When CsLiPtSe<sub>3</sub> (#194) is calculated with vdW-DF-cx, the magnetization M is 0.00 μB/atom.